Computed values

P in a void of the film (site 1, with 1 Ti, 2 Ge and 4 Si as neighbours) at a contact of amorphous Ti0.50(Si,Ge)0.50 on Si0.5Ge0.5, sample 14 | r2SCAN (VASP, unrelaxed) | E_seg relative to the bulk: 2.53 eV | ΔSBH for electrons: 0.0777 eV
As jump along Si(0)-Si(+1)-O (entry 34, Si-Si distance 2.35 Å, Si-O-Si angle 139°) in model A of the Si(111)-SiO2 interface strained by +5.0% | PET-MAD (a learned potential) | E_f (relative to the atom in c-Si): 1.03 eV | reaction energy ΔE for the diffusion step: 1.78 eV
O/Pt(1 ML)/Re(0001) (ε = +4%) | BEEF-vdW (Quantum ESPRESSO, free layers: 2, layers: 4) | oxygen adsorption energy (θ = 1/4 ML): -0.942 eV | adsorption energy of oxygen on increasing the coverage from 1/4 to 1/2 ML: 0.00728 eV | differential O adsorption energy from 1/2 to 1 ML: 0.672 eV | perpendicular O–substrate stretch at θ = 1/4 ML: 452 cm^-1
Si³⁺–Si³⁺–O jump of Sb in model B of the SiO2/Si(001) interface (entry 2, 2.26 Å Si–Si bond, 125° Si–O–Si angle) | r2SCAN (CP2K, on a learned potential's structure) | E_f (relative to the atom in c-Si): 4.48 eV | reaction energy ΔE for the diffusion step: 0.559 eV
the insertion of Al(SiH3) into H3Si-SiH3 | OrbMol (a learned potential, on PBE0 structures) | insertion activation energy ΔE‡: 88.64 kJ/mol | reaction energy ΔE: -103.35 kJ/mol | singlet–triplet splitting of the attacking species: 124.12 kJ/mol
O adsorbed on the Ir/Pt/Ir(111) sandwich structure | r2SCAN (our DFT code, free layers: 2, layers: 4) | oxygen adsorption energy (θ = 1/4 ML): -2.10 eV | adsorption energy of oxygen on increasing the coverage from 1/4 to 1/2 ML: -1.65 eV | differential O adsorption energy from 1/2 to 1 ML: -0.72 eV | adsorbate-induced work function change at 1/4 ML: 0.22 eV | perpendicular O–substrate stretch at θ = 1/4 ML: 522 cm^-1
Si hopping along Si¹⁺-O-Ge(for Si⁴⁺) at a Si(110)/SiO2 interface, model A (across 8: Si-O-Si 135°) at -0.1% strain | PET-MAD (a learned potential) | reaction energy ΔE for the diffusion step: -0.382 eV | migration energy: 0 eV
(11-24) grain boundary in Ru with a vacancy at the tight site | LDA (SIESTA, unrelaxed, minimal basis) | GB resistance-area product (RA): 0.5549 fΩ m²
O hopping along C(for Si⁴⁺)-CH2(for O)-Si⁴⁺ in amorphous SiO2, model B (across 1: Si-O-Si 114°) at -2.1% strain | PET-MAD (a learned potential) | reaction energy ΔE for the diffusion step: -2.55 eV | migration energy: 0.587 eV
substitutional S on Si site 7 (4 Ti and 3 Si neighbours) in plane 1 of the a-Ti0.50Si0.50/Si contact (wide sample 4) | r2SCAN (VASP, unrelaxed) | E_seg relative to the bulk: -1.41 eV | ΔSBH for electrons: -0.0817 eV
Ga for Si in plane 3 (site 4, with 4 Si as neighbours) at a contact of amorphous Co0.50Si0.50 on Si, sample 3 | a tunnelling model on HSE06 + SOC | log₁₀ of the contact resistance-area product in Ω·cm²: -9.28
boron incorporated in the film on the germanium site surrounded by 5 titanium and 2 germanium atoms (site 9) in sample 1 of germanium contacted with amorphous Ti0.50Ge0.50 | PET-MAD (a learned potential, unrelaxed) | E_seg relative to the bulk: 0.306 eV
substitutional gallium on silicon site 2 of atomic plane 1, surrounded by 1 Ti, 1 Ge and 3 Si, in wide sample 9 of an amorphous Ti0.50(Si,Ge)0.50 contact to Si0.5Ge0.5 | a tunnelling model on HSE06 + SOC | log₁₀ of the contact resistance-area product in Ω·cm²: -9.00
the insertion of Al(SH) into H3Ge-NHSiH3 | OrbMol (a learned potential, on PBE0 structures) | well depth of the reactant complex: 43.63 kJ/mol | insertion activation energy ΔE‡: 23.77 kJ/mol | reaction energy ΔE: -196.34 kJ/mol
Σ5(310) grain boundary of Cu doped interstitially with C at site 1 | LDA (SIESTA, unrelaxed, minimal basis) | GB resistance-area product (RA): 0.621 fΩ m²
Mo Σ3(112) GB (O_i at site 2, O_Mo at the tight site, 2× cell) | LDA (Quantum ESPRESSO, on a learned potential's structure) | segregation energy per point defect: -1.54 eV | grain boundary formation energy: -1.40 J/m²